Calculated properties

Ti3TaAl4 in C2/m, Ti_Al⁰ (site 2 of 2), 32-atom host supercell | optB88-vdW | average DOS within approximately ±0.4 eV of the Fermi level 0.800 states/eV per atom
L10 AuCu in P4/mmm, Si substituting for Cu, 1 in 16 | r2SCAN meta-GGA | average DOS within approximately ±0.4 eV of the Fermi level 0.293 states/eV per atom
ordered Ge1.75Si0.25C in P3m1, Si_Ge⁰ (site 3 of 7), 36-atom host supercell | HSE06 hybrid DFT | average DOS within approximately ±0.4 eV of the Fermi level 0.131 states/eV per atom
MgPt4PdSb in P4/mmm, neutral Sb-on-Pt antisite, 28-atom cell | r2SCAN meta-GGA | average DOS within approximately ±0.4 eV of the Fermi level 0.320 states/eV per atom